First-principles data

Task: estimate the r2SCAN result for a dilute Ag dopant in rhombohedral Zr₃N₂ (R3̄c, no. 167).
Answer: solution energy of Ag on the N site 3.53 eV, heat of solution of silver on the nitrogen sublattice at the solubility limit 3.60 eV and volume change per Ag atom substituting for N 21.7 Å³